Simulation summary

Within ωB97X-D3(BJ), the gas-phase abstraction by OH from Rh(EtCp)(CO)2 giving Rh(cyclo[C(CH₂CH₂)CHCHCHCH])(CO)₂ and H₂O is found to have a Hirshfeld charge on the Rh in the first product of 0.21 e, a O-H distance (new bond in the second product) of 0.96 Å, a O-H Mayer bond order (new bond in the second product) of 1.00 and a Hirshfeld charge on the O in the second product of -0.33 e.